We ran PBEsol on Mn substituting for Fe (site 2 of 4) in TaNb3Fe8 in R3m (1 in 32) and found that its near-Fermi-level density of states (DOS, window half-width ≈ 0.4 eV) is 1.333 states/eV per atom, its spin polarisation of the electronic states near the Fermi level is -4.69 %, its net spin magnetization integrated over the cell is 25.95 μB and its maximum spin magnetic moment on a single atom is 1.087 μB.
When the point defect Nb$_\text{i}$ (q = 0) in tetragonal In$_2$AgNb in P4/mmm, no. 123 (supercell of 32 atoms) is calculated with r2SCAN, the near-Fermi-level density of states (DOS, window half-width ≈ 0.4 eV) is 0.417 states/eV per atom.
When Ta3W3Mo in R3m is calculated with EAM (force field), the average volume per atom is 16.6 A^3/atom.
We ran r2SCAN+D3(BJ) on the point defect Zr$_\text{Sn}$ in tetragonal TiSn$_2$O$_4$ in P4$_2$/mbc, no. 135 (1/8 substitution) and found that its ΔE$_{sub}$ is -2.20 eV.